DFT results

crystal & symmetry & system & method & defect formation energy at mid-gap under the most favorable growth conditions [eV] \\
\hline
Al$_{2}$Te$_{2}$Se & Cc & $\mathrm{Zn_{Al}}$ defect & the study of a defect (r2SCAN+rVV10, against HSE06's band edges, with one trapped carrier's self-interaction removed) & 0.42 \\
Sr5Bi2Sb2 & Cmce & interstitial H & the study of a defect (r2SCAN+rVV10, against HSE06's band edges) & 0.59 \\
SnO & Pca2$_{1}$ & $\mathrm{H_{i}}$ defect & the study of a defect (r2SCAN+rVV10, against HSE06's band edges) & 1.38 \\
RbTl$_{3}$V$_{2}$O$_{7}$ & P3m1 & $\mathrm{N_{O}}$ defect & the study of a defect (r2SCAN, against HSE06's band edges, with one trapped carrier's self-interaction removed) & 1.87 \\